Computed values

- TiO2(B) in C2/m, +3.6% uniaxial strain along [001], other dimensions held: GFN1-xTB (tight binding) energy relative to the unstrained cell 9.573 meV/atom, uniaxial stress, positive in tension 7.540 GPa